NaReO4 (I41/amd) | PBEsol | harmonic average of the effective mass of holes over crystal directions 2.845 m0 | single-crystal elastic constant C11 40.41 GPa | single-crystal elastic constant C12 9.05 GPa | single-crystal elastic constant C13 31.12 GPa | single-crystal elastic constant C33 47.03 GPa
C2Cl4N3P (Cmcm), -3% uniaxial strain along [001] | mTASK | harmonic average of the effective mass of holes over crystal directions 2.371 m0
CoI3 (C2/m), +0.8% uniaxial strain along [010] | r²SCAN+rVV10 (remark: doubtful) | harmonic average of the effective mass of holes over crystal directions 1.315 m0
GaB4As3PSb (P1) | PBEsol | harmonic average of the effective mass of holes over crystal directions 0.227 m0
Mg2Si2SbPAs2 (P1) | r2SCAN | harmonic average of the effective mass of holes over crystal directions 0.270 m0
HgN6 (P21/c), -1.5% biaxial strain in the (100) plane | rev-vdW-DF2 | harmonic average of the effective mass of holes over crystal directions 2.357 m0 | total energy per atom referenced to zero strain 0.454 meV atom⁻¹ | average of the two in-plane principal stresses (tension taken as positive) -0.173 GPa
ZnCdTe2 (R3m) | LDA | harmonic average of the effective mass of holes over crystal directions 0.161 m0
C6H8O4 (P1), +3.6% biaxial strain in the (010) plane, other dimensions held | SCAN+rVV10 (remark: doubtful) | harmonic average of the effective mass of holes over crystal directions 5.146 m0